{"formula": "hexagonal K2MoCrAs2", "sg": "No. 174", "xc": "r²SCAN", "formation energy [eV/atom]": -0.3}